Zn2MgTe3 (Imm2) (temperature: 300, mass of: Te, mass: 79.0) was studied in Boltzmann equation in r²SCAN+rVV10, with Te's mass set to 79, where its off-diagonal share of the phonon thermal conductivity at 300 K from r2SCAN Boltzmann transport with one atomic species assigned a different mass equals 0.83 %, its Γ_4ph/Γ_total of heat-carrying phonons at 300 K (r2SCAN, BTE, mass of one element changed) equals 16.2 %, its phonon MFP at 50% κL accumulation at 300 K from the r2SCAN BTE with the atomic mass of one element modified equals 207.7 nm, its κL along a at 300 K (BTE, r2SCAN, one element's mass modified) equals 11.27 W m-1 K-1, its κl,b (300 K, BTE, r2SCAN, mass substitution on one element) equals 10.06 W m-1 K-1 and its c-axis lattice thermal conductivity at 300 K from the Boltzmann transport equation in r2SCAN with the atomic mass of one element altered equals 10.13 W m-1 K-1.
BaNa2Si2O6 (P2_1) (temperature: 300, mass of: Ba, mass: 23.0) was studied in Boltzmann equation in r²SCAN, with Ba's mass set to 23, where its off-diagonal share of the phonon thermal conductivity at 300 K from r2SCAN Boltzmann transport with one atomic species assigned a different mass equals 30.99 %, its Γ_4ph/Γ_total of heat-carrying phonons at 300 K (r2SCAN, BTE, mass of one element changed) equals 20.7 %, its phonon MFP at 50% κL accumulation at 300 K from the r2SCAN BTE with the atomic mass of one element modified equals 5.7 nm, its κL along a at 300 K (BTE, r2SCAN, one element's mass modified) equals 1.17 W m-1 K-1, its κl,b (300 K, BTE, r2SCAN, mass substitution on one element) equals 2.50 W m-1 K-1 and its c-axis lattice thermal conductivity at 300 K from the Boltzmann transport equation in r2SCAN with the atomic mass of one element altered equals 1.50 W m-1 K-1.
chalcopyrite copper indium sulfide (I-42d) (temperature: 300, mass of: Cu, mass: 114.8) was studied in Boltzmann equation in r²SCAN, with Cu's mass set to 114.8, where its off-diagonal share of the phonon thermal conductivity at 300 K from r2SCAN Boltzmann transport with one atomic species assigned a different mass equals 2.21 %, its Γ_4ph/Γ_total of heat-carrying phonons at 300 K (r2SCAN, BTE, mass of one element changed) equals 16.1 %, its phonon MFP at 50% κL accumulation at 300 K from the r2SCAN BTE with the atomic mass of one element modified equals 150.7 nm, its κL along a at 300 K (BTE, r2SCAN, one element's mass modified) equals 4.94 W m-1 K-1, its κl,b (300 K, BTE, r2SCAN, mass substitution on one element) equals 4.94 W m-1 K-1 and its c-axis lattice thermal conductivity at 300 K from the Boltzmann transport equation in r2SCAN with the atomic mass of one element altered equals 5.26 W m-1 K-1.
MgSnAsP (I212121) (temperature: 300, mass of: As, mass: 31.0) was studied in Boltzmann equation in r²SCAN+rVV10, with As's mass set to 31, where its off-diagonal share of the phonon thermal conductivity at 300 K from r2SCAN Boltzmann transport with one atomic species assigned a different mass equals 0.63 %, its Γ_4ph/Γ_total of heat-carrying phonons at 300 K (r2SCAN, BTE, mass of one element changed) equals 9.1 %, its phonon MFP at 50% κL accumulation at 300 K from the r2SCAN BTE with the atomic mass of one element modified equals 234.7 nm, its κL along a at 300 K (BTE, r2SCAN, one element's mass modified) equals 14.78 W m-1 K-1, its κl,b (300 K, BTE, r2SCAN, mass substitution on one element) equals 15.55 W m-1 K-1 and its c-axis lattice thermal conductivity at 300 K from the Boltzmann transport equation in r2SCAN with the atomic mass of one element altered equals 16.94 W m-1 K-1.
ZnCu2SiSeS3 (Cm) (temperature: 300, mass of: Si, mass: 72.6) was studied in Boltzmann equation in r²SCAN, with Si's mass set to 72.6, where its off-diagonal share of the phonon thermal conductivity at 300 K from r2SCAN Boltzmann transport with one atomic species assigned a different mass equals 1.84 %, its Γ_4ph/Γ_total of heat-carrying phonons at 300 K (r2SCAN, BTE, mass of one element changed) equals 12.0 %, its phonon MFP at 50% κL accumulation at 300 K from the r2SCAN BTE with the atomic mass of one element modified equals 170.0 nm, its κL along a at 300 K (BTE, r2SCAN, one element's mass modified) equals 7.81 W m-1 K-1, its κl,b (300 K, BTE, r2SCAN, mass substitution on one element) equals 6.90 W m-1 K-1 and its c-axis lattice thermal conductivity at 300 K from the Boltzmann transport equation in r2SCAN with the atomic mass of one element altered equals 6.79 W m-1 K-1.
YTeBr (Pmmn) (temperature: 300, mass of: Y, mass: 209.0) was studied in Boltzmann equation in r²SCAN+rVV10, with Y's mass set to 209, where its off-diagonal share of the phonon thermal conductivity at 300 K from r2SCAN Boltzmann transport with one atomic species assigned a different mass equals 1.00 %, its Γ_4ph/Γ_total of heat-carrying phonons at 300 K (r2SCAN, BTE, mass of one element changed) equals 17.0 %, its phonon MFP at 50% κL accumulation at 300 K from the r2SCAN BTE with the atomic mass of one element modified equals 36.5 nm, its κL along a at 300 K (BTE, r2SCAN, one element's mass modified) equals 4.80 W m-1 K-1, its κl,b (300 K, BTE, r2SCAN, mass substitution on one element) equals 3.66 W m-1 K-1 and its c-axis lattice thermal conductivity at 300 K from the Boltzmann transport equation in r2SCAN with the atomic mass of one element altered equals 0.86 W m-1 K-1.
stannite CuZn2InS4 (I-42m) (temperature: 300, mass of: S, mass: 30.0) was studied in Boltzmann equation in r²SCAN, with S's mass set to 30, where its off-diagonal share of the phonon thermal conductivity at 300 K from r2SCAN Boltzmann transport with one atomic species assigned a different mass equals 1.26 %, its Γ_4ph/Γ_total of heat-carrying phonons at 300 K (r2SCAN, BTE, mass of one element changed) equals 17.4 %, its phonon MFP at 50% κL accumulation at 300 K from the r2SCAN BTE with the atomic mass of one element modified equals 226.5 nm, its κL along a at 300 K (BTE, r2SCAN, one element's mass modified) equals 13.67 W m-1 K-1, its κl,b (300 K, BTE, r2SCAN, mass substitution on one element) equals 13.67 W m-1 K-1 and its c-axis lattice thermal conductivity at 300 K from the Boltzmann transport equation in r2SCAN with the atomic mass of one element altered equals 13.60 W m-1 K-1.
Within Boltzmann equation in r²SCAN+rVV10, with S's mass set to 79, Cd4Se3S (Pmn21) (temperature: 300, mass of: S, mass: 79.0) is found to have an off-diagonal share of the phonon thermal conductivity at 300 K from r2SCAN Boltzmann transport with one atomic species assigned a different mass of 4.00 %, a Γ_4ph/Γ_total of heat-carrying phonons at 300 K (r2SCAN, BTE, mass of one element changed) of 38.0 %, a phonon MFP at 50% κL accumulation at 300 K from the r2SCAN BTE with the atomic mass of one element modified of 104.1 nm, a κL along a at 300 K (BTE, r2SCAN, one element's mass modified) of 4.46 W m-1 K-1, a κl,b (300 K, BTE, r2SCAN, mass substitution on one element) of 4.74 W m-1 K-1 and a c-axis lattice thermal conductivity at 300 K from the Boltzmann transport equation in r2SCAN with the atomic mass of one element altered of 4.98 W m-1 K-1.
Within Boltzmann equation in r²SCAN+rVV10, with Se's mass set to 32.1, ordered ZnSe0.25S0.75 (P-43m) (temperature: 300, mass of: Se, mass: 32.1) is found to have an off-diagonal share of the phonon thermal conductivity at 300 K from r2SCAN Boltzmann transport with one atomic species assigned a different mass of 1.20 %, a Γ_4ph/Γ_total of heat-carrying phonons at 300 K (r2SCAN, BTE, mass of one element changed) of 23.4 %, a phonon MFP at 50% κL accumulation at 300 K from the r2SCAN BTE with the atomic mass of one element modified of 311.6 nm, a κL along a at 300 K (BTE, r2SCAN, one element's mass modified) of 32.79 W m-1 K-1, a κl,b (300 K, BTE, r2SCAN, mass substitution on one element) of 32.79 W m-1 K-1 and a c-axis lattice thermal conductivity at 300 K from the Boltzmann transport equation in r2SCAN with the atomic mass of one element altered of 32.79 W m-1 K-1.
Within Boltzmann equation in r²SCAN, with Sr's mass set to 40.1, α-strontium metasilicate (temperature: 300, mass of: Sr, mass: 40.1) is found to have an off-diagonal share of the phonon thermal conductivity at 300 K from r2SCAN Boltzmann transport with one atomic species assigned a different mass of 12.85 %, a Γ_4ph/Γ_total of heat-carrying phonons at 300 K (r2SCAN, BTE, mass of one element changed) of 6.9 %, a phonon MFP at 50% κL accumulation at 300 K from the r2SCAN BTE with the atomic mass of one element modified of 28.4 nm, a κL along a at 300 K (BTE, r2SCAN, one element's mass modified) of 3.14 W m-1 K-1, a κl,b (300 K, BTE, r2SCAN, mass substitution on one element) of 3.10 W m-1 K-1 and a c-axis lattice thermal conductivity at 300 K from the Boltzmann transport equation in r2SCAN with the atomic mass of one element altered of 3.93 W m-1 K-1.
Within Boltzmann equation in r²SCAN+rVV10, with Mg's mass set to 6.9, ilmenite-type MgGeO3 (R-3) (temperature: 300, grain: 20, mass of: Mg, mass: 6.9) is found to have an off-diagonal share of the phonon thermal conductivity at 300 K from r2SCAN Boltzmann transport with one atomic species assigned a different mass of 1.95 %, a Γ_4ph/Γ_total of heat-carrying phonons at 300 K (r2SCAN, BTE, mass of one element changed) of 2.2 %, a phonon MFP at 50% κL accumulation at 300 K from the r2SCAN BTE with the atomic mass of one element modified of 106.3 nm, a κL along a at 300 K (BTE, r2SCAN, one element's mass modified) of 24.01 W m-1 K-1, a κl,b (300 K, BTE, r2SCAN, mass substitution on one element) of 24.01 W m-1 K-1 and a c-axis lattice thermal conductivity at 300 K from the Boltzmann transport equation in r2SCAN with the atomic mass of one element altered of 18.81 W m-1 K-1.
Within Boltzmann equation in r²SCAN+rVV10, with Hg's mass set to 65.4, ordered Hg0.25Cd0.75Te (I-42m) (temperature: 300, mass of: Hg, mass: 65.4) is found to have an off-diagonal share of the phonon thermal conductivity at 300 K from r2SCAN Boltzmann transport with one atomic species assigned a different mass of 6.64 %, a Γ_4ph/Γ_total of heat-carrying phonons at 300 K (r2SCAN, BTE, mass of one element changed) of 40.3 %, a phonon MFP at 50% κL accumulation at 300 K from the r2SCAN BTE with the atomic mass of one element modified of 47.0 nm, a κL along a at 300 K (BTE, r2SCAN, one element's mass modified) of 2.20 W m-1 K-1, a κl,b (300 K, BTE, r2SCAN, mass substitution on one element) of 2.20 W m-1 K-1 and a c-axis lattice thermal conductivity at 300 K from the Boltzmann transport equation in r2SCAN with the atomic mass of one element altered of 2.30 W m-1 K-1.